DFT results

At the r²SCAN+U+rVV10 shifted to the HSE06 gap level, Li2MoCl6 (R-3, #148) shows a long-wavelength index of refraction of 2.04, a clamped-ion dielectric permittivity ε(∞) of 4.16, an optical constant n at 589 nm of 2.08, an optical anisotropy Δn in the long-wavelength limit of 0.026, a birefringence Δn at 589 nm of 0.040 and an optical absorption edge at 1 μm⁻¹ (direct transitions only) of 1.57 eV. According to r²SCAN+rVV10, Rb6HgS4 (P63mc) has a ratio of bulk to shear moduli (K/G) of 2.33, a longitudinal sound velocity of 3.07 km s⁻¹, a transverse elastic wave velocity vt of 1.60 km s⁻¹, an average elastic wave velocity vm of 1.79 km s⁻¹, a Debye temperature (ΘD) of 166 K and a minimum lattice thermal conductivity κ_min of 0.34 W/mK. At the DFT (r2SCAN) level, Na2Ag2HfSe4 (C2/m, #12) shows a formation energy relative to the convex hull of 73 meV atom⁻¹, an atomisation energy per atom of 3.70 eV per atom, a volumetric mass density of 5.99 g/cm3 and an E_form (SOC) of -0.992 eV per atom. At the DFT (r2SCAN) level, HfZrTi (P-6m2, #187) shows a ρ × λ (worst axis) of 17.3 ×10⁻¹⁶ Ω m² and a transport spin polarization Pt of 1 %. According to r²SCAN + SOC, SrIr4Ga2Ge4 (I-42m) has a bandgap (r2SCAN, SOC included) of 0.00 eV. According to DFT (r2SCAN), Ta2Cu3Ge (P63/mmc, #194) has a L* of 76, a redness (a*) of 3, a colour coordinate b* of 3 and a CIELAB chroma C* of 5. According to DFT (r2SCAN), ScNbO4 (scandium niobate) (C2/m, #12) has an unsigned quadrupole coupling constant (QCC) of Nb of 14.7 MHz and a highest zero-field quadrupole resonance frequency of the Nb nuclei of 2.30 MHz. According to DFT (r2SCAN), YMnPd6 (P4/mmm) has a formation energy of -0.60 eV per atom.